{"formula": "LiBiCu2O4", "sg": "P4/nmm", "xc": "r²SCAN+U", "formation energy per atom [eV per atom]": -1.2}